First-principles data

Compound, Space group, System, Theory, Lattice strain Δd/d_0 of the (0001) planes [%]
indium aluminum nitride InAlN2, "P3m1, No. 156", -2% (0001) biaxial strain, PBE, 1.238
InAl3O6, R3, +2.4% biaxial strain in the (0001) plane, PBEsol, -1.467
Cl3GeI3InTl, "R3m, No. 160", -2% (0001) biaxial strain, rev-vdW-DF2, 1.062
low kalsilite (AlKO4Si), -, -2% (0001) biaxial strain, PBEsol, 0.663
titanium monoaluminide, "P-6m2, No. 187", +1% (0001) biaxial strain, PBE, -0.625
Y2CoAgBi2, R3m, -2% biaxial strain in the (0001) plane, PBEsol, 1.720
FeCoSi4, R-3m, -2.4% biaxial strain in the (0001) plane, PBEsol, 3.012
CdI2-type magnesium dibromide, "P-3m1, No. 164", -1% (0001) biaxial strain, PBE+D3(BJ), 0.586
TiVS4, P-3m1, -2.4% biaxial strain in the (0001) plane, PBE+D3(BJ), 1.551
HfS5Se5Sn3Ti, "P3m1, No. 156", -1.5% (0001) biaxial strain, PBE+D3(BJ), 1.005
Ge4SnSiN8, R3m, -0.5% biaxial strain in the (0001) plane, PBEsol, 0.190
platinum telluride PtTe, "R-3m, No. 166", -1% (0001) biaxial strain, PBE+D3(BJ), 1.315